Calculated properties

We ran PBEsol on CsRbClI (space group P4mm) (-3.6% biaxial strain in the (001) plane, other dimensions held) and found that its energy relative to the unstrained structure is 15.11 meV atom⁻¹ and its mean biaxial stress (tension positive) is -1.546 GPa.